[r2SCAN] Ca5S4Se(010) surface (C2/m, #12), thickness t = 8.0 Å: ionization potential = 4.67 eV
[PBEsol] TaNbWMo3(100) surface (P21/m, #11), thickness t = 13.5 Å (remark: doubtful): density of states within about 0.2 eV of the Fermi level = 0.647 states/eV per atom
[sX-LDA] Si3Ge2Sn(010) surface (Cm, #8), H-passivated thin film, t = 4.0 Å: theoretical smallest direct gap = 2.261 eV
[r2SCAN] TaTi3Co12 (Immm, #71) (remark: doubtful): volume = 11.9 Å³/atom